Simulation summary

MoO6W in P4cc by PBEsol -> average volume per atom 13.5 Å³/atom
AsKMg in P4/nmm, -3% biaxial strain in the (100) plane by PW91 -> lowest Γ-point phonon frequency excluding acoustic modes (imaginary reported as negative) 103.4 cm-1
FeNi2 in Cmmm, +1.5% biaxial strain in the (100) plane by PBE -> unit cell dimension a 3.470 Å, cell length b 10.83 Å, cell parameter along the c axis 3.611 Å, calculated density 8.480 g/cc, mean NN distance 2.494 Å, min. Fe–1NN distance 2.492 Å [experimental value: unstrained FeNi2 (awaruite, Pm-3m): density 8.1 g/cm³ (natural mineral, specific gravity, minor Co, S and SiO2)]
Ge3Sn4 in C2/m, -1.2% biaxial strain in the (010) plane by PBE -> electronic DOS in a window of about ±0.2 eV centered on the Fermi energy 0.463 states/eV per atom, direction-averaged in-plane stress σip (positive for tension) -0.600 GPa
CdHg2Se3 in Cm by HSE06 -> theoretical lowest direct bandgap 0.384 eV
Cu3Ni2Rh3 in R-3m by revPBE (remark: doubtful: it includes the strain energy of another functional's geometry) -> E_f 0.18 eV per atom
Ga2NP in R3m by LDA -> E_f -0.34 eV per atom
HgSTeZn in R3m, at 2 GPa by Stillinger-Weber (force field) -> average volume per atom 25.9 Å³/atom